Computed values

Formula & Space group & Theory & Calculated minimum direct band gap [eV] \\
\hline
SnIn$_2$I$_8$ & C2/m & hybrid DFT (HSE06) & 2.48 \\